| compound | space group | case | method | remark | result |
|---|---|---|---|---|---|
| In5Ga3As8 | C2/m | using the In5Ga3Sb8 cell parameters | HSE06 | - | density of states within about 0.4 eV of the Fermi level 0.330 states/eV per atom |
| AlGaPbBr6 | R3 | - | rev-vdW-DF2 | - | hole mass (harmonic mean over directions) 1.223 m_e |
| SeS | P1 | at 3 GPa | rev-vdW-DF2 | doubtful: it relaxed to a cell whose proportions differ from the given one's by over 8% | mean electron mass 0.16 m_e |
| In2Ga2Te3S | Fmm2 | - | PBEsol | - | volume 27.0 Å³/atom |
| SnReTe4 | P2/m | - | r2SCAN | - | density of states within about 0.2 eV of the Fermi level 0.438 states/eV per atom |
| Y4N3 | R-3m | at 8 gigapascals | r2SCAN | - | lattice constant a 3.424 Å; lattice constant c 33.74 Å; density 5.781 g/cm³; mean distance to the nearest neighbour 2.350 Å; shortest distance from N to its first shell of neighbours 2.318 Å; longest distance from N to its first shell of neighbours 2.484 Å |
| C7H8N4S | P21 | (001)-plane biaxial strain: -2% | RS-DDH | - | calculated smallest direct gap 5.108 eV |
| LaCoAl6 | P4/mmm | - | PET-OMat-S (machine-learned potential) | - | volume 18.7 Å³/atom |